Crystal & Space group & Method & Result \\
\hline
CsFeO$_4$P & P2$_1$ & r²SCAN+U & electrons per atom (filled shells, O 2p) 5.1; band centre from the valence band top (filled shells, O 2p) -4.37 eV \\
LiO$_4$OsRb$_3$ & C2/c & DFT (r2SCAN) & electrons per atom (filled shells, Rb 4p) 5.9; band centre from the valence band top (filled shells, Rb 4p) -11.56 eV; electrons per atom (filled shells, Os 5d) 5.7; band centre from the valence band top (filled shells, Os 5d) -3.65 eV; electrons per atom (filled shells, O 2p) 5.1; band centre from the valence band top (filled shells, O 2p) -3.52 eV \\
ScPtIn & Pnma & DFT (r2SCAN) & electrons per atom (filled shells, Sc 3d) 1.7; band centre from the Fermi level (filled shells, Sc 3d) -2.33 eV; electrons per atom (filled shells, Pt 5d) 9.0; band centre from the Fermi level (filled shells, Pt 5d) -3.72 eV; electrons per atom (filled shells, In 5s) 1.2; band centre from the Fermi level (filled shells, In 5s) -6.31 eV \\
Ag$_2$AuBaIn & Imm2 & DFT (r2SCAN) & electrons per atom (filled shells, Ba 5p) 6.0; band centre from the Fermi level (filled shells, Ba 5p) -13.79 eV; electrons per atom (filled shells, Ag 4d) 9.9; band centre from the Fermi level (filled shells, Ag 4d) -4.81 eV; electrons per atom (filled shells, Au 5d) 9.7; band centre from the Fermi level (filled shells, Au 5d) -4.51 eV \\
Ga$_3$Ta$_2$Zr$_3$ & P6$_3$/mcm & DFT (r2SCAN) & electrons per atom (filled shells, Zr 4d) 3.0; band centre from the Fermi level (filled shells, Zr 4d) -1.41 eV; electrons per atom (filled shells, Ta 5d) 4.0; band centre from the Fermi level (filled shells, Ta 5d) -1.76 eV; electrons per atom (filled shells, Ga 4s) 1.1; band centre from the Fermi level (filled shells, Ga 4s) -6.56 eV \\
GaPdSn$_3$ & C2/m & DFT (r2SCAN) & electrons per atom (filled shells, Sn 5s) 1.6; band centre from the Fermi level (filled shells, Sn 5s) -6.84 eV; electrons per atom (filled shells, Sn 5p) 2.3; band centre from the Fermi level (filled shells, Sn 5p) -3.41 eV \\
NaNpP$_2$Pd$_2$ & P$\bar{3}$m1 & DFT (r2SCAN) & electrons per atom (filled shells, Np 6d) 2.3; electrons per atom (filled shells, Np 5f) 4.1; band centre from the Fermi level (filled shells, Np 5f) -0.59 eV; electrons per atom (filled shells, Pd 4d) 9.3; band centre from the Fermi level (filled shells, Pd 4d) -3.30 eV; electrons per atom (filled shells, P 3p) 3.8 \\
Li3P11 & Cm & DFT (r2SCAN) & electrons per atom (filled shells, P 3p) 3.5; band centre from the valence band top (filled shells, P 3p) -3.79 eV \\
CrO$_6$TiV$_2$ & R3 & r²SCAN+U & electrons per atom (filled shells, Cr 3d) 4.1; band centre from the valence band top (filled shells, Cr 3d) -3.66 eV; electrons per atom (filled shells, Ti 3d) 2.0; band centre from the valence band top (filled shells, Ti 3d) -5.37 eV; electrons per atom (filled shells, V 3d) 3.2; band centre from the valence band top (filled shells, V 3d) -2.11 eV \\
C$_{12}$H$_8$Cl$_2$CuN$_4$ & P2$_1$/c & r²SCAN+rVV10 & electrons per atom (filled shells, Cu 3d) 9.3; band centre from the valence band top (filled shells, Cu 3d) -2.12 eV; electrons per atom (filled shells, C 2p) 2.6; band centre from the valence band top (filled shells, C 2p) -5.59 eV; electrons per atom (filled shells, N 2p) 3.4; band centre from the valence band top (filled shells, N 2p) -4.26 eV \\
NiRhSnTi & F$\bar{4}$3m & DFT (r2SCAN) & electrons per atom (filled shells, Ti 3d) 2.8; band centre from the Fermi level (filled shells, Ti 3d) -2.54 eV; electrons per atom (filled shells, Ni 3d) 8.9; band centre from the Fermi level (filled shells, Ni 3d) -2.01 eV; electrons per atom (filled shells, Rh 4d) 8.5; band centre from the Fermi level (filled shells, Rh 4d) -3.19 eV \\
AlO$_6$Sb$_2$ & P321 & DFT (r2SCAN) & electrons per atom (filled shells, O 2p) 5.0; band centre from the Fermi level (filled shells, O 2p) -5.32 eV \\
FeIrO$_7$Y$_2$ & Imma & r²SCAN+U & electrons per atom (filled shells, O 2p) 5.0; band centre from the Fermi level (filled shells, O 2p) -3.69 eV \\
F$_5$Mo & C2/m & r²SCAN+U+rVV10 & electrons per atom (filled shells, Mo 4d) 3.1; band centre from the valence band top (filled shells, Mo 4d) -5.37 eV; electrons per atom (filled shells, F 2p) 5.4; band centre from the valence band top (filled shells, F 2p) -4.41 eV \\
Cu$_2$Ga$_4$NiSr & R$\bar{3}$m & DFT (r2SCAN) & electrons per atom (filled shells, Ni 3d) 8.9; band centre from the Fermi level (filled shells, Ni 3d) -2.06 eV; electrons per atom (filled shells, Cu 3d) 9.7; band centre from the Fermi level (filled shells, Cu 3d) -3.69 eV; electrons per atom (filled shells, Ga 4s) 1.3; band centre from the Fermi level (filled shells, Ga 4s) -6.54 eV \\
LiHF2 & R-3m & DFT (r2SCAN) & electrons per atom (filled shells, H 1s) 0.3; band centre from the valence band top (filled shells, H 1s) -5.10 eV; electrons per atom (filled shells, F 2p) 5.7; band centre from the valence band top (filled shells, F 2p) -1.30 eV \\
Zr4CuSb7 & P4bm & DFT (r2SCAN) & electrons per atom (filled shells, Sb 5p) 3.5; band centre from the Fermi level (filled shells, Sb 5p) -3.03 eV \\
Ba5Au4In & P4/mmm & DFT (r2SCAN) & electrons per atom (filled shells, In 5p) 2.8; band centre from the Fermi level (filled shells, In 5p) -0.93 eV \\
InPdScZn & F$\bar{4}$3m & DFT (r2SCAN) & electrons per atom (filled shells, In 5s) 1.2; band centre from the Fermi level (filled shells, In 5s) -6.41 eV; electrons per atom (filled shells, In 5p) 2.9; band centre from the Fermi level (filled shells, In 5p) -2.99 eV \\
Na$_3$Np$_2$S$_6$U & C2/m & DFT (r2SCAN) & electrons per atom (filled shells, U 6d) 2.0; electrons per atom (filled shells, U 5f) 3.1; band centre from the valence band top (filled shells, U 5f) -0.46 eV; electrons per atom (filled shells, Np 6d) 1.9; electrons per atom (filled shells, Np 5f) 4.2; band centre from the valence band top (filled shells, Np 5f) -0.97 eV \\
AlAu$_4$Ba & C2/m & DFT (r2SCAN) & electrons per atom (filled shells, Ba 5p) 6.0; band centre from the Fermi level (filled shells, Ba 5p) -13.93 eV; electrons per atom (filled shells, Au 5d) 9.7; band centre from the Fermi level (filled shells, Au 5d) -4.60 eV; electrons per atom (filled shells, Al 3p) 2.6; band centre from the Fermi level (filled shells, Al 3p) -3.87 eV \\
Nb$_4$Ta$_3$W$_4$ & C2/m & DFT (r2SCAN) & electrons per atom (filled shells, Ta 5d) 4.0; band centre from the Fermi level (filled shells, Ta 5d) -1.91 eV; electrons per atom (filled shells, Nb 4d) 4.3; band centre from the Fermi level (filled shells, Nb 4d) -1.94 eV; electrons per atom (filled shells, W 5d) 4.9; band centre from the Fermi level (filled shells, W 5d) -2.13 eV \\
Au$_2$Mg$_3$Sc$_2$Zn & P$\bar{4}$m2 & DFT (r2SCAN) & electrons per atom (filled shells, Sc 3d) 2.3; band centre from the Fermi level (filled shells, Sc 3d) -1.69 eV; electrons per atom (filled shells, Au 5d) 9.7; band centre from the Fermi level (filled shells, Au 5d) -5.03 eV; electrons per atom (filled shells, Zn 3d) 10; band centre from the Fermi level (filled shells, Zn 3d) -7.49 eV \\
Ca$_2$InOSr & P4/mmm & r²SCAN+rVV10 & electrons per atom (filled shells, In 5s) 1.6; band centre from the Fermi level (filled shells, In 5s) -5.10 eV; electrons per atom (filled shells, In 5p) 3.6; band centre from the Fermi level (filled shells, In 5p) -0.87 eV; electrons per atom (filled shells, O 2p) 5.4; band centre from the Fermi level (filled shells, O 2p) -4.33 eV \\